First-principles data

formula	symmetry	system	functional	remark	vacancy–solute binding energy at the most strongly binding neighbor site [eV]
θ-Al₂Cu	I4/mcm	dilute-limit Ti incorporation	r²SCAN	it replaces Al	0.83
WC-type MoP	-	dilute-limit Sb incorporation	r²SCAN	it replaces P	1.07